## NaLiTa2O6 (R3), 2 + 2 superlattice
DFT-HSE06 results
computed E_g: 5.0 eV

## Li2RuIrNi2Ga2 (P-4m2, no. 115), 1/1 SL
SevenNet-l3i5 (machine-learned potential) results
cell volume per atom: 13 A^3/atom

## ZrTaV4 (F-43m, no. 216), 1/1 SL
RPA@r2SCAN results
remark: doubtful: it includes the strain energy of another functional's geometry
E_f: 0.0 eV per atom

## CoIrPt2Cu2 (Cm, no. 8), 2/2 SL
DFT-PBEsol results
mean density of states in a window of roughly ±0.4 eV centred on E_F: 1.054 states/eV per atom
spin polarisation in the vicinity of the Fermi level: -30.64 %
largest local magnetic moment (spin contribution): 1.765 Bohr magnetons

## TaCu2Pd (Pmmn, no. 59)
DFT-r2SCAN results
mean density of states in a window of roughly ±0.4 eV centred on E_F: 0.459 states/eV per atom

## BaCuSeF (P4/nmm, no. 129)
SevenNet-0 (machine-learned potential) results
E_f: -2.0 eV per atom

## Lu2H2ClI3 (P3m1, no. 156)
DFT (LDA) results
m_e*: 0.67 m_e

## Te2Se, sheet, two layers, parallel, Te over Te
HSE06+D3 results
lattice parameter a: 4.040 angstrom
nearest-neighbor distance averaged over all atoms: 2.865 angstrom

## HgGeSb2 (I-42d, no. 122)
SevenNet-l3i5 (machine-learned potential) results
E_f: 0.1 eV per atom

## LaYNi2Au (Amm2), 3 + 3 superlattice
DFT-r2SCAN results
E_f: -0.6 eV per atom

## SrRhNiSb2 (P4/nmm, no. 129)
DFT-PBEsol results
cell volume per atom: 21 A^3/atom

## Ni2SnTe2, sheet, 180°-twisted bilayer, Te-on-Sn stacking
HSE06+D3(BJ) results
mean density of states in a window of roughly ±0.2 eV centred on E_F: 0.429 states/eV per atom